Y₉In₃N₂ (P3̄m1, #164), lead at the indium position (site 2 of 2), 1 in 6
functional: r²SCAN
DOS near EF (about ±0.4 eV): 0.724 states/eV per atom

MgLaRh₄ (F4̄3m, #216), neutral rhodium on the lanthanum site, 24-atom cell
functional: r²SCAN
DOS near EF (about ±0.4 eV): 0.911 states/eV per atom

rocksalt CdSe, iron at the cadmium position, 1 in 16
functional: PBEsol
DOS near EF (about ±0.4 eV): 0.292 states/eV per atom
DOS spin polarization near EF: -28.53 %
net spin magnetisation per cell: 4.665 μB
largest atomic spin magnetic moment: 3.453 μB

TaWS₂Te₂ (P6̄m2, #187)
functional: vdW-DF
DOS near EF (about ±0.4 eV): 0.633 states/eV per atom

Co3CuAl4 (P4/mmm), neutral Co vacancy (site 2 of 2), 32-atom cell
functional: HSEsol
DOS near EF (about ±0.4 eV): 0.234 states/eV per atom

In₃Ga₃P₂Sb₄ (Cm, #8), neutral antimony on the gallium site (next to 2 P and 2 Sb), 36-atom cell
functional: r²SCAN
DOS near EF (about ±0.4 eV): 0.080 states/eV per atom

Ca₂AgZn₄Ge₃ (P4̄m2, #115), neutral germanium-site vacancy (4-fold site), 30-atom cell
functional: HSE06
remark: doubtful: the cell's symmetry or starting geometry may have kept it from a lower structure
DOS near EF (about ±0.4 eV): 0.295 states/eV per atom

La₂Ni₃IrSn₄ (P4̄m2, #115), neutral lanthanum-site vacancy, 30-atom cell
functional: PBEsol
DOS near EF (about ±0.4 eV): 0.665 states/eV per atom